DFT results

crystal, system, functional, remark, base-10 logarithm of the per-site reverse rate constant in s⁻¹ at 300 °C and unit coverages
reaction CH2CHCH2* → CH2CHCH* + H* on Ni-terminated δ-Ni2Si(100) (axes b < a < c) precovered with 11.5 Si per nm², 1.05 nm² surface supercell, harmonic transition-state theory on RPBE//rev-vdW-DF2, "the surface itself rearranges; the layer rearranges into a higher form than its reference, and a lower one may exist; the barrier may be too high, as the path starts above the reactants' lowest state", 3.4
SiH2I2* dissociation into SiHI2* and H* on Si-terminated CoSi2(111) with 6.3 preadsorbed I atoms per nm², 1.12 nm² surface supercell, harmonic transition-state theory on optB88-vdW//rev-vdW-DF2, the same calculation in rev-vdW-DF2 missed its lab check on clean surfaces' barriers; the layer rearranges into a lower form than its reference; the layer has a lower arrangement that the search missed, 6.0